{"formula": "NH4CsBr2", "sg": "I4_1/amd", "xc": "DFT (r2SCAN)", "electron effective mass m* [m0]": 0.41}
{"formula": "NbSBr3", "sg": "C2/c", "xc": "r²SCAN+rVV10", "electron effective mass m* [m0]": 3.30}